We ran r2SCAN meta-GGA on the 2p core orbital of titanium in antiperovskite AlNTi3 (reference: titanium, in space group 194) and found that its binding energy from the Fermi level is 453.92 eV, its binding energy shift is 0.12 eV, its initial state part of the shift is 0.19 eV and its screening part of the shift is -0.07 eV.

We ran r2SCAN meta-GGA on MgZn3S4 (space group Pm) (at 300 K) and found that its lattice thermal conductivity is 16 W/(m K), its isotopically pure lattice thermal conductivity is 17 W/(m K), its lattice thermal conductivity in 100 nm grains is 6.0 W/(m K), its lattice thermal diffusivity is 9.0 mm²/s, its isochoric heat capacity is 1.82 MJ/(m³ K) and its heat capacity weighted anharmonic linewidth percent of frequency is 1.5.